Relaxed structures from a DFT study of these cases:
- bulk wurtzite Al0.67Sc0.33N; ordered alloy with zigzag chains of the rarer cation, stress-free
- bulk fcc Pt; stress-free
- bulk bcc W; stress-free
- a shorted capacitor of wurtzite Al0.67Sc0.33N (0001) on Pt(111) and under W(110); 8 cation planes thick, ordered alloy with zigzag chains of the rarer cation, fcc Pt and bcc W strained to fit the film, abrupt single-domain model

They can include metastable forms, forms that only their symmetry keeps from distorting, and reference structures, such as a clean host or a free molecule. Many lattices were held, and may come from another functional. Learned potentials proposed many of the starting structures, and made any amorphous part.

A periodic stack of film and electrode (48 Al, 72 N, 60 Pt, 24 Sc and 60 W atoms), relaxed in r2SCAN+rVV10 with its third lattice vector free:
264
Lattice="5.6364 0 0 -2.8182 14.7152 0 -0.0177 7.0365 42.7566" pbc="T T T"
Al 2.836 1.68 0.003
Al 0.019 3.247 0
Al 2.828 11.483 0.006
Al 0.009 13.053 0.01
N 2.908 1.792 1.888
N 0.088 3.135 1.885
N 0.088 6.694 1.875
N 2.907 8.034 1.878
N 2.904 11.596 1.89
N 0.086 12.942 1.893
N 2.679 4.915 1.999
N -0.142 9.816 2.008
N 2.677 14.724 2.014
Al 1.875 3.249 2.449
Sc 4.751 4.915 2.362
Al 1.873 6.58 2.445
Al -0.946 8.147 2.448
Sc 1.933 9.814 2.362
Sc -0.882 14.726 2.363
Al 4.692 1.679 2.453
Al -0.946 11.485 2.453
Al 1.872 13.054 2.453
N 4.618 1.783 4.341
N 1.8 3.143 4.338
N 1.798 6.686 4.333
N -1.02 8.041 4.335
N -1.019 11.591 4.34
N 1.799 12.95 4.34
N -0.797 4.914 4.542
N 2.023 9.816 4.542
N -0.796 14.724 4.543
Sc -0.065 9.816 4.846
Sc 2.755 14.723 4.849
Al 2.837 1.693 4.923
Al 0.019 3.232 4.923
Sc 2.754 4.915 4.852
Al 0.02 6.596 4.923
Al 2.837 8.132 4.921
Al 2.837 11.502 4.922
Al 0.019 13.041 4.924
N 2.912 1.792 6.809
N 0.094 3.13 6.809
N 0.099 6.698 6.809
N 2.917 8.03 6.805
N 2.914 11.605 6.807
N 0.097 12.94 6.81
N 2.679 4.913 7.025
N -0.14 9.818 7.015
N 2.678 14.723 7.023
Sc 4.774 4.915 7.299
Sc 1.956 9.818 7.289
Sc -0.865 14.721 7.301
Al 4.687 1.692 7.403
Al 1.869 3.228 7.403
Al 1.873 6.599 7.408
Al -0.946 8.135 7.402
Al -0.948 11.502 7.402
Al 1.871 13.038 7.407
N 4.607 1.791 9.284
N 1.79 3.126 9.283
N 1.798 6.699 9.292
N -1.021 8.035 9.283
N -1.025 11.599 9.282
N 1.793 12.935 9.291
N 4.849 4.915 9.483
N 2.034 9.817 9.46
N -0.793 14.717 9.487
Sc 2.756 4.909 9.767
Sc -0.051 9.819 9.764
Sc 2.75 14.721 9.774
Al 2.83 1.687 9.873
Al 0.014 3.229 9.872
Al 0.019 6.599 9.876
Al 2.841 8.146 9.876
Al 2.837 11.49 9.876
Al 0.014 13.034 9.878
N 0.083 3.127 11.752
N 0.096 6.703 11.758
N 2.919 8.051 11.76
N 2.913 11.584 11.76
N 0.088 12.927 11.761
N 0.082 16.504 11.75
N -0.126 9.82 11.942
N 2.677 4.906 11.961
N 2.664 14.722 11.974
Sc 4.775 4.916 12.238
Sc -0.867 14.716 12.237
Al 1.856 3.221 12.347
Al 1.878 6.602 12.334
Sc 1.945 9.819 12.289
Al 1.865 13.021 12.347
Al -0.937 8.152 12.351
Al -0.947 11.483 12.36
Al 1.85 16.414 12.351
N 1.76 3.112 14.23
N 1.814 6.703 14.207
N -1.005 8.057 14.235
N -1.024 11.576 14.249
N 1.79 12.91 14.226
N 1.75 16.53 14.236
N 4.86 4.923 14.43
N -0.788 14.707 14.413
N 2.026 9.82 14.499
Sc 2.736 14.725 14.649
Sc 2.754 4.899 14.668
Al -0.006 3.228 14.835
Al 0.044 6.606 14.802
Al 2.851 8.125 14.836
Sc -0.06 9.819 14.808
Al 0.018 13.032 14.822
Al -0.023 16.395 14.842
Al 2.843 11.507 14.868
N 0.05 3.117 16.748
N 0.159 6.707 16.677
N 2.957 7.993 16.706
N 0.096 12.919 16.703
N 2.589 14.729 16.75
N 0.012 16.504 16.745
N 2.687 4.882 16.811
N 2.942 11.639 16.772
N -0.143 9.813 17.035
Sc 4.762 4.947 17.171
Sc -0.959 14.686 17.239
Al 1.834 3.281 17.333
Al 1.937 6.53 17.316
Al -0.905 8.101 17.342
Sc 2 9.791 17.277
Al 1.863 13.091 17.31
Al 1.803 16.355 17.281
Al -0.916 11.51 17.377
W -0.333 9.777 19.651
W 1.637 14.722 19.819
W 3.373 4.924 19.879
W 3.402 12.232 19.86
W 0.592 12.313 19.874
W -0.239 17.068 19.891
W 2.574 17.192 19.887
W 0.612 4.95 19.98
W 1.494 7.403 19.966
W 4.322 7.361 19.956
W 2.479 9.781 20.048
W -1.218 14.659 20.035
W 1.575 3.676 22.119
W 4.373 3.672 22.105
W -0.342 6.114 22.145
W 2.492 6.119 22.15
W 0.581 8.579 22.145
W -1.252 11.027 22.097
W 1.517 11.025 22.104
W -0.301 13.468 22.117
W 2.49 13.474 22.104
W -2.192 15.947 22.117
W 0.651 15.937 22.112
W 3.437 8.582 22.151
W 3.436 12.253 24.343
W 0.617 4.898 24.376
W 3.433 4.896 24.377
W 1.546 7.35 24.381
W 4.365 7.347 24.394
W -0.335 9.803 24.374
W 2.484 9.802 24.373
W 0.618 12.254 24.363
W -1.26 14.71 24.36
W 1.565 14.711 24.353
W -0.316 17.162 24.36
W 2.501 17.168 24.359
W -0.312 6.137 26.633
W 2.506 6.134 26.635
W 0.621 8.586 26.629
W 3.436 8.587 26.628
W -1.259 11.041 26.602
W 1.562 11.044 26.599
W -0.311 13.499 26.587
W 2.505 13.498 26.592
W -2.181 15.95 26.596
W 0.635 15.952 26.598
W -1.244 18.401 26.615
W 1.579 18.399 26.613
W -0.29 9.837 28.848
W 0.652 12.291 28.819
W 3.47 12.292 28.816
W -1.221 14.746 28.823
W 1.6 14.746 28.821
W -0.257 17.19 28.85
W 0.688 4.916 28.876
W 3.503 4.916 28.87
W 1.6 7.376 28.884
W 4.423 7.374 28.885
W 2.53 9.833 28.852
W 2.56 17.191 28.851
Pt -0.777 13.132 30.932
Pt 2.039 13.13 30.937
Pt 2.148 5.758 30.993
Pt 4.966 5.755 30.998
Pt 0.201 8.243 30.993
Pt 3.023 8.248 30.99
Pt 1.098 10.703 30.959
Pt 3.911 10.71 30.958
Pt 0.172 15.566 30.972
Pt 2.993 15.562 30.969
Pt -1.643 18.005 30.999
Pt 1.174 18.003 31
Pt 1.332 9.458 33.348
Pt 4.157 9.455 33.34
Pt -0.032 11.92 33.275
Pt 2.786 11.917 33.281
Pt -1.438 14.433 33.271
Pt 1.383 14.435 33.268
Pt -0.1 16.935 33.316
Pt 2.716 16.939 33.309
Pt -0.124 7.053 33.402
Pt 2.692 7.052 33.395
Pt -1.544 19.375 33.368
Pt 1.272 19.375 33.371
Pt -0.03 13.592 35.525
Pt 2.785 13.592 35.534
Pt 1.353 16.044 35.548
Pt -0.045 8.685 35.648
Pt 2.778 8.683 35.632
Pt 1.389 11.136 35.58
Pt 4.217 11.141 35.575
Pt -1.475 16.035 35.552
Pt -0.082 18.489 35.62
Pt 2.74 18.484 35.609
Pt 1.352 6.225 35.663
Pt 4.164 6.213 35.664
Pt 2.86 10.306 37.82
Pt 1.33 12.78 37.782
Pt 4.227 12.847 37.787
Pt 0 15.19 37.779
Pt 2.771 15.226 37.849
Pt -1.526 17.631 37.824
Pt 1.37 17.711 37.834
Pt 1.407 7.942 37.868
Pt 4.136 7.85 37.856
Pt -0.007 10.355 37.885
Pt -0.036 20.124 37.919
Pt 2.827 20.055 37.858
Pt 2.797 11.999 39.836
Pt -0.029 7.043 39.869
Pt -0.057 16.845 39.852
Pt -1.37 14.524 40.149
Pt 4.305 9.376 40.17
Pt 1.489 9.658 40.166
Pt -0.192 11.94 40.237
Pt 1.449 14.291 40.151
Pt 2.599 16.848 40.249
Pt -1.369 19.171 40.182
Pt 1.443 19.446 40.186
Pt 2.617 7.048 40.266
N 4.564 8.892 42.189
N 1.748 10.107 42.19
N 1.734 13.801 42.17
N -1.084 15.003 42.171
N -1.08 18.698 42.198
N 1.738 19.911 42.202
N 2.09 7.047 42.393
N -0.725 11.949 42.365
N 2.085 16.854 42.38
Sc 5.576 7.044 42.521
Sc 2.76 11.954 42.497
Sc -0.063 16.85 42.509
Al -0.007 13.619 42.746
Al 2.81 15.184 42.751

A periodic stack of film and electrode (48 Al, 72 N, 60 Pt, 24 Sc and 60 W atoms), relaxed in r2SCAN+rVV10 with its third lattice vector free:
264
Lattice="5.6364 0 0 -2.8182 14.7152 0 -2.0935 -5.5726 42.7518" pbc="T T T"
N 2.962 1.86 1.709
N 0.131 3.06 1.74
N 0.1 6.697 1.828
N 2.859 8.039 1.767
N 2.803 11.505 1.787
N -0.038 12.912 1.774
N 5.435 -0.045 1.926
N 2.652 4.924 2.037
N -0.187 9.822 1.991
Sc 1.9 0.038 2.236
Sc -0.872 4.887 2.277
Al 4.698 1.655 2.388
Al 1.881 3.23 2.413
Al -0.982 8.131 2.397
Sc 1.866 9.768 2.435
Al -1.044 11.474 2.428
Al 1.774 13.004 2.366
Al 1.853 6.594 2.452
N 1.727 12.911 4.247
N 4.591 1.764 4.256
N 1.773 3.1 4.271
N 1.767 6.693 4.311
N -1.074 8.023 4.278
N -1.101 11.584 4.293
N 1.99 0.001 4.39
N -0.803 4.889 4.436
N 1.964 9.795 4.534
Sc -0.093 -0.028 4.79
Sc 2.743 4.894 4.794
Al 2.808 1.657 4.887
Al -0.007 3.209 4.892
Al -0.021 6.576 4.897
Al 2.8 8.117 4.943
Sc -0.137 9.807 4.861
Al 2.766 11.493 4.92
Al -0.045 13.038 4.876
N 2.874 1.762 6.759
N 0.057 3.111 6.764
N 0.05 6.678 6.773
N 2.874 8.02 6.803
N 2.854 11.593 6.785
N 0.038 12.938 6.756
N -0.18 -0.012 6.93
N 2.645 4.893 6.941
N -0.197 9.808 6.98
Sc 1.899 -0.004 7.333
Sc -0.907 4.892 7.322
Sc 1.901 9.804 7.325
Al 4.653 1.666 7.384
Al 1.837 3.213 7.383
Al 1.831 6.568 7.396
Al -0.987 8.115 7.415
Al -1.001 11.498 7.401
Al 1.816 13.037 7.394
N 4.572 1.77 9.258
N 1.755 3.114 9.257
N 1.753 6.672 9.269
N -1.063 8.018 9.281
N -1.072 11.595 9.269
N 1.743 12.934 9.266
N 1.98 -0.004 9.462
N -0.832 4.894 9.458
N 1.983 9.804 9.462
Sc -0.111 -0.007 9.832
Sc 2.713 4.893 9.822
Sc -0.112 9.809 9.819
Al 2.795 1.677 9.891
Al -0.022 3.21 9.889
Al -0.023 6.577 9.898
Al 2.791 8.117 9.893
Al -2.849 11.492 9.893
Al -0.03 13.028 9.9
N 2.872 1.781 11.761
N 0.054 3.108 11.761
N 0.05 6.682 11.769
N 2.867 8.016 11.764
N -2.77 11.594 11.764
N 0.049 12.924 11.769
N -0.191 -0.008 11.958
N 2.63 4.897 11.954
N -0.193 9.806 11.951
Sc 1.908 -0.005 12.304
Sc -0.909 4.895 12.301
Sc 1.905 9.805 12.296
Al -0.993 1.676 12.397
Al 1.827 3.213 12.394
Al 1.826 6.581 12.394
Al -0.994 8.121 12.392
Al -0.997 11.489 12.398
Al 1.822 13.025 12.402
N 4.564 -1.792 14.275
N -1.07 1.774 14.27
N 1.75 3.112 14.267
N 1.75 6.681 14.268
N -1.07 8.022 14.267
N -1.073 11.589 14.273
N 1.988 -0.008 14.419
N -0.831 4.896 14.422
N 1.986 9.804 14.414
Sc -0.095 -0.01 14.803
Sc 2.721 4.897 14.796
Sc -0.095 9.806 14.799
Al 2.783 -1.678 14.896
Al 2.785 1.661 14.889
Al -0.032 3.222 14.885
Al -0.033 6.572 14.881
Al 2.784 8.135 14.885
Al -2.854 11.472 14.894
N 2.844 -1.773 16.776
N 2.847 1.757 16.766
N 0.033 3.123 16.76
N 0.033 6.67 16.757
N 2.849 8.038 16.763
N -2.793 11.566 16.775
N -0.208 -0.013 16.925
N 2.61 4.897 16.923
N -0.207 9.806 16.922
Al 4.632 -1.684 17.407
Sc 1.879 -0.004 17.443
Al -1.001 1.664 17.391
Al 1.816 3.22 17.397
Sc -0.928 4.897 17.404
Al 1.816 6.574 17.39
Al -1 8.131 17.388
Sc 1.88 9.798 17.442
Al -1.005 11.476 17.404
Pt 2.938 4.894 19.75
Pt 1.543 -2.48 19.81
Pt 4.36 -2.452 19.812
Pt 0.115 -0.022 19.821
Pt -1.293 2.416 19.777
Pt 1.525 2.438 19.779
Pt 0.14 4.901 19.844
Pt -1.259 7.374 19.78
Pt 1.556 7.355 19.775
Pt 0.147 9.812 19.826
Pt 2.95 -0.026 19.894
Pt -2.657 9.815 19.89
Pt 1.497 -0.844 22.147
Pt 0.095 1.604 22.097
Pt 2.916 1.618 22.114
Pt -1.29 4.087 22.06
Pt 1.553 4.072 22.082
Pt -2.665 6.536 22.066
Pt 0.158 6.555 22.087
Pt -1.245 8.98 22.147
Pt 1.558 8.996 22.126
Pt -1.303 -0.86 22.168
Pt -2.693 11.437 22.167
Pt 0.123 11.423 22.15
Pt 0.156 3.275 24.284
Pt 2.989 3.278 24.306
Pt -1.224 5.742 24.311
Pt 1.594 5.728 24.311
Pt -2.652 8.174 24.348
Pt 0.097 -1.636 24.431
Pt 2.902 -1.642 24.405
Pt -1.298 0.807 24.374
Pt 1.518 0.82 24.375
Pt 0.179 8.181 24.372
Pt -1.288 10.622 24.429
Pt 1.53 10.633 24.43
Pt 0.234 4.885 26.549
Pt -1.212 2.495 26.57
Pt 1.608 2.497 26.575
Pt -2.582 4.889 26.553
Pt -1.195 7.295 26.597
Pt 1.625 7.289 26.592
Pt -2.686 9.748 26.648
Pt 1.474 -2.453 26.684
Pt -1.347 -2.446 26.683
Pt 0.116 0.057 26.668
Pt 2.934 0.053 26.657
Pt 0.133 9.753 26.654
Pt -2.229 6.245 28.946
Pt 0.592 6.245 28.944
Pt -1.224 8.699 28.946
Pt 1.594 8.702 28.944
Pt -0.221 -3.581 28.987
Pt 2.597 -3.577 28.988
Pt 0.726 -1.154 29.024
Pt 3.543 -1.15 29.023
Pt -1.18 1.284 28.979
Pt 1.638 1.279 28.981
Pt -0.341 3.771 28.953
Pt 2.478 3.766 28.956
W -1.652 -2.754 31.133
W 1.158 -2.753 31.137
W -0.717 -0.296 31.138
W 2.107 -0.297 31.138
W -2.613 2.167 31.085
W 0.211 2.168 31.079
W -1.697 4.627 31.067
W 1.116 4.627 31.065
W -3.588 7.081 31.074
W -0.769 7.08 31.075
W -2.627 9.52 31.097
W 0.187 9.519 31.103
W -1.63 0.956 33.346
W 1.179 0.953 33.348
W -0.703 3.407 33.316
W 2.117 3.401 33.318
W -2.594 5.855 33.314
W 0.231 5.856 33.316
W -1.659 8.309 33.338
W 1.162 8.308 33.329
W -0.713 -3.954 33.357
W 2.111 -3.954 33.352
W 0.241 -1.502 33.369
W 3.058 -1.498 33.373
W -1.632 -2.719 35.61
W 1.176 -2.709 35.595
W -0.691 -0.262 35.615
W 2.137 -0.26 35.596
W -2.563 2.192 35.576
W 0.258 2.18 35.577
W -1.624 4.641 35.552
W 1.189 4.637 35.569
W -3.515 7.089 35.562
W -0.699 7.092 35.561
W -2.582 9.541 35.575
W 0.24 9.545 35.577
W 2.075 -3.935 37.796
W -1.637 0.956 37.841
W 1.206 0.971 37.846
W -0.685 3.415 37.801
W 2.143 3.426 37.82
W -2.54 5.876 37.794
W 0.287 5.868 37.8
W -1.65 8.322 37.779
W 1.174 8.31 37.792
W -0.714 -3.94 37.855
W 0.242 -1.483 37.86
W 3.046 -1.494 37.867
W 2.91 -5.046 39.904
W 0.227 2.166 39.948
W -1.433 4.612 39.927
W -0.704 -0.189 40.031
W -3.442 7.006 39.979
W 1.067 -2.758 40.15
W -1.617 -2.741 40.054
W 2.223 -0.326 40.101
W 1.225 4.654 40.092
W -0.649 7.197 40.112
W -2.696 2.241 40.159
W -2.717 9.392 40.162
N 2.546 -3.68 41.709
N -0.325 -2.428 41.891
N -0.319 1.111 41.915
N -3.368 6.068 41.945
N -0.118 4.193 41.983
N -3.084 2.449 42.196
N -0.479 7.251 42.151
N -0.06 -5.501 42.346
N -2.939 -0.635 42.466
Sc 0.637 9.043 42.482
Al 0.74 -3.86 42.626
Sc 0.656 -0.644 42.625
Sc -2.235 4.295 42.578
Al -2.234 7.467 42.645
Al -2.094 -2.286 42.655
Al -2.071 0.994 42.709
Al 0.725 2.553 42.656
Al 0.569 5.849 42.677
